Q: What does a mean-field microkinetic model on r²SCAN+rVV10//rev-vdW-DF2 (worse than guessing on published processes) give for thermal ALD of Cu on Cu(111) from Cu(P(CH3)3)(acac), then AlH3(N(CH3)3) (doses: 10 Pa for 2 s then 100 Pa for 10 s, with 5 s purges, acac: acetylacetonate) (remark: this model missed its lab check; the model has no sink for the precursor's carbon, so any that stays limits growth; unlimited, CVD-like growth from an endless supply of gas, off the film's composition, with solid Al2O3 favoured; the co-reactant alone keeps depositing its own metal)?
A: The net Cu atom uptake per ALD cycle at 100 °C is 26000 atoms/nm², the net Cu atom uptake per ALD cycle at 200 °C is 16000 atoms/nm² and the net Cu atom uptake per ALD cycle at 300 °C is 73 atoms/nm².